First-principles data

Li4Ni3H12 (Im-3m) was studied in DFT (r2SCAN), where its net magnetization equals 0.00 Bohr magnetons per atom.
Within DFT (r2SCAN), monoclinic CsMn3S4 (#3) is found to have a net magnetization of 0.50 Bohr magnetons per atom.